Calculated properties

Calculations on the reactant complex of the gas-phase ligand exchange HfHCl3 + AlH3 → HfH2Cl2 + AlH2Cl (singlet) with ωB97X-D3(BJ) yield a Hf-Cl distance (bond that the reaction breaks) of 2.33 Å, a Hf-Cl Mayer bond order (bond that the reaction breaks) of 1.15, a Al-H distance (bond that the reaction breaks) of 1.66 Å, a Al-H Mayer bond order (bond that the reaction breaks) of 0.59, a Hf-H distance (bond that the reaction forms) of 2.10 Å and a Hf-H Mayer bond order (bond that the reaction forms) of 0.35. With PBE0-D3(BJ)/SMD//B3LYP-D4, we obtain for the aqueous cleavage of the Si-C bond of Si(OH)-CH2 at a corner of the cage Si4(CH2)6, whose other corners bear H (a cluster model of SiC) by acid hydrolysis with H3O⁺ (3 further explicit waters, etchant at 1 mol/L, dissociative path) (remark: this method missed its lab check; the change with temperature is unreliable; probably too high, as the hydronium must stay beside the bond) a log10 of the Eyring rate per bond in s⁻¹ (80 °C, 1 mol/L of etchant) of -11.0 and a log10 of the Eyring rate per bond in s⁻¹ (160 °C, 1 mol/L of etchant) of -8.4. With PBEsol on rescaled r²SCAN geometries, we obtain for a suspended (110)-oriented film, 1.14 nm in thickness, of WSi2 (space group I4/mmm, no. 139) (thickness: 5 atomic layers, adsorbate: O (ordered, top side only), coverage: 5.6 atoms/nm²) a density of states at the Fermi level (per atom of the conductor) of 0.528 states/(eV atom). Calculations on the reaction Cu(Me-amd)* → Cu* + Me-amd* on Al/Cu-terminated η2-CuAl(001) (axes b < c < a) (Me-amd: N,N'-dimethylacetamidinate) with RPBE//rev-vdW-DF2 yield an activation barrier from the adsorbed reactant of 0.34 eV and an energy of the transition state relative to the gas-phase reactant of -2.75 eV. Calculations on nitrogen hopping between interstitial positions in Ti2AlC (space group P63/mmc, no. 194) (along the fastest axis, which lies in the (001) plane, N2 pressure of 1 bar, dilute-solution approximation, ignoring compound phases) with RPBE + harmonic transition-state theory on rescaled r²SCAN geometries and vibrations (remark: not checked against measurements; reaching this path from the most stable site may cost more; beyond the dilute limit, so only a formal value) yield a log10 of the permeability in atoms/(m s) (100 °C) of 12.4, a log10 of the permeability in atoms/(m s) (400 °C) of 15.0 and a log10 of the permeability in atoms/(m s) (800 °C) of 16.3. Calculations on iron diffusion by exchange with a vacancy in IrO2 (space group P42/mnm, no. 136) (replacing iridium, with an iridium-site vacancy as its partner) with RPBE on r²SCAN geometries (remark: not checked against measurements; a saddle isn't fully relaxed; a lower path may be missing; activation energies built on it missed their lab check) yield a migration barrier (in all three dimensions) of 3.81 eV and a top of the highest hop in which the guest moves (above the lowest guest-vacancy pair) of 1.88 eV. Calculations on polar o-HfO2 with 6.25% of the cations replaced by Sn (εxx = εyy = -2% referred to the polar phase's (111) plane, this phase's own lowest-energy orientation, one SQS realization, Hf30Sn2O64) with r2SCAN (remark: not checked against measurements) yield an energy relative to the polar Pca21 film of -0.5 meV per formula unit. Calculations on the reaction AlH(acac)* → Al(acac)* + H* on Al/Cu-terminated θ-CuAl2(101) (acac: acetylacetonate) with harmonic transition-state theory on rev-vdW-DF2 (remark: this method missed its lab check on barriers) yield a log10 of the forward rate constant in s⁻¹ (200 °C) of 7.0, a log10 of the forward rate constant in s⁻¹ (300 °C) of 8.5, a log10 of the forward rate constant in s⁻¹ (400 °C) of 9.5 and a log10 of the backward rate constant in s⁻¹ (300 °C, per site at unit coverages) of 10.7. With PBEsol on r²SCAN geometries, we obtain for a nickel substitutional in Os (space group P63/mmc, no. 194) (remark: not checked against measurements) a solution energy (against bulk Ni) of 0.67 eV. With r2SCAN, we obtain for an In atom (bonded to 6 O; 3.45 Å from the defect) at an O vacancy holding two H (charge +2; as one H on metal and a hydroxyl; the missing O was bonded to 2 In, 1 Ga and 1 Zn; nearest metals In at 2.2 Å, Zn at 2.2 Å, In at 2.3 Å, Ga at 2.3 Å and In at 3.4 Å) in amorphous InGaZnO_x (In/Ga/Zn molar ratio 5/1/3) (remark: not checked against measurements; a learned potential made the glass; without the cell's charged background, about 0.2 eV higher per unit of positive charge; with the core hole its sign may differ) an initial-state In 1s binding-energy shift (relative to its element's mean in the defect-free film) of 0.23 eV and an initial-state In 1s binding-energy shift (relative to the same atom without the defect) of 0.20 eV. Calculations on the reaction Co(iPr-amd)2(g) → Co(s) + 15/2 C(s) + 2 N2(g) + 17/2 CH4(g) (iPr-amd: N,N'-diisopropylacetamidinate) with RPBE//rev-vdW-DF2 (remark: this method missed its lab check, putting depositions too far uphill) yield an electronic reaction energy of -5.61 eV, a reaction free energy with each gas at 1 bar (200 °C) of -12.66 eV, a reaction free energy with each gas at 1 bar (300 °C) of -13.94 eV and a reaction free energy with each gas at 1 bar (400 °C) of -15.20 eV. With RPBE ΔSCF on r²SCAN+rVV10 geometries, we obtain for an Al atom (bonded to 3 C, and to N of the surface) of intact adsorbed AlMe3 on TiN(111), with a full layer of NH in the places of the next N (coverage 1.08 per nm²) (remark: its lab check passed, but had no case like this; an idealized termination; its calibration, in a metal, may not carry over; the hole is probably overscreened in this small cell) a core-level Al 2p3/2 binding energy (from the Fermi level, calibrated to one measured line) of 72.62 eV.